Calculated properties

* amorphous SiO2 with 4.1 OH per nm², carrying the product of O-H* + MoCp2H2 → O-MoH(C5H5)2* + H2, reaction MoH(C5H5)2* + H2 → MoH2(C5H5)* + CpH, 1.45 nm² periodic slab, gas held at 10 Pa: transition-state theory on optB88-vdW//r²SCAN+rVV10 (remark: not checked against measurements; from a constrained structure, not a true saddle; one patch of a glass that a learned potential made; the precursor's own reaction is doubtful; the slab has a lower form; with estimated vibrations) log10 of the site-normalized net reaction rate in s⁻¹ at 150 °C, with competing channels neglected -18.6, log10 of the site-normalized net reaction rate in s⁻¹ at 250 °C, with competing channels neglected -14.4, log10 of the site-normalized net reaction rate in s⁻¹ at 350 °C, with competing channels neglected -11.6, log10 of the site-normalized net reaction rate in s⁻¹ at 450 °C, with competing channels neglected -9.5
* amorphous InGaZnO4 of low density (4.75 g/cm³), Ga atom (with a share of the trapped electrons; neighbours O at 1.89, 1.90 and 2.03 Å; nearest metal In at 2.71 Å; 2.91 Å from the defect) at an O vacancy holding one H (charge -1; as H on metal; the missing O was bonded to 2 Ga and 1 Zn; nearest metals Zn at 1.7 Å, Ga at 1.7 Å, Ga at 2.9 Å, Ga at 3.5 Å and In at 3.8 Å): DFT-r2SCAN (remark: not checked against measurements; a learned potential made the glass; metals trap two of the electrons, and in HSE06 such forms are almost never as stable as charge +1; without the cell's charged background, about 0.2 eV higher per unit of positive charge; with the core hole its sign may differ) initial-state ΔBE(Ga 1s) vs. the Ga mean in the defect-free film 0.05 eV, Ga 1s binding energy shift without final-state effects, relative to the same atom in the absence of the defect 0.31 eV